DFT results

With PET-MAD-S 1.6 (machine-learned potential), we obtain for Sr6AlInO2 (space group Fm-3m) (+1.5% biaxial strain in the (001) plane) a total energy per atom referenced to zero strain of 2.932 meV per atom and an avg. in-plane stress (+ = tension) of 1.083 GPa. With DFT-PBEsol, we obtain for Cs1 Cu2 P1 (space group I41/amd) a volume of 29.4 Å³ per atom. With PET-MAD-S 1.6+D3(BJ) (machine-learned potential), we obtain for Mg1 Pb1 S1 Se1 (space group P-6m2) a volume of 23.2 Å³ per atom. With PBEsol+SOC, we obtain for Ti4CoAu8Al3 (space group P4/mmm) (at 8 GPa) a net spin moment of 0.26 μ_B/atom. With PET-OMat-S (machine-learned potential), we obtain for La1 O6 Sc1 W1 (space group P312) a minimum optical phonon frequency ω_min at the Γ point (imaginary modes negative) of 107.5 1/cm. With r2SCAN+rVV10, we obtain for Nb3 S7 Te1 W1 (space group Pm) (-2.4% biaxial strain in the (001) plane) a maximum distance from W to its first-shell neighbors of 2.407 Å and a strain component in the direction normal to (001) of 0.694 %. With DFT (LDA), we obtain for Ag1 In1 Sn2 Te4 (space group Imma) (Imma order with 62% unlike pairs) a DOS within ~0.4 eV of E_F of 0.444 states/eV per atom. With DFT-r2SCAN, we obtain for Ba2 Ni1 Pt1 Sb2 (space group P-6m2) a net spin moment of 0.09 μ_B/atom. Calculations on In3 Pd2 (space group P-3m1) (-1.2% biaxial strain in the (0001) plane) with DFT-PBEsol yield a volume of 19.3 Å³ per atom. Calculations on InVO4 (space group I41/a) with DFT-HSE06 yield a calculated min. direct gap of 3.347 eV and a harmonic mean of the directional hole effective masses of 1.767 m₀. With DFT-r2SCAN, we obtain for CaMnO2 (space group P4/mmm) (remark: not the ground state) a ΔE_f of -2.55 eV atom⁻¹. Calculations on Mn3CoMoGe3 (space group P6322) with DFT-PBEsol yield a DOS within ~0.4 eV of E_F of 0.769 states/eV per atom, a spin polarisation near the Fermi level of -41.26 % and a highest spin moment of any atom of 3.059 Bohr magnetons. Calculations on Sr4Ca4Mg3Ag (space group P1) with DFT-r2SCAN yield a maximum distance from Mg to its first-shell neighbors of 3.890 Å. Calculations on Co1 In2 (space group Fddd) (+1.5% uniaxial strain along [001]) with MACE-MPA-0 (machine-learned potential) yield a total energy per atom referenced to zero strain of 1.712 meV per atom and a uniaxial stress σ (positive in tension) of 1.962 GPa. With DFT-HSE06, we obtain for Cu1 La2 Ni1 Si4 (space group Amm2) a DOS within ~0.2 eV of E_F of 0.200 states/eV per atom. With DFT-PBEsol, we obtain for Al7 Pt5 Ti2 (space group Cmmm) a volume of 14.6 Å³ per atom.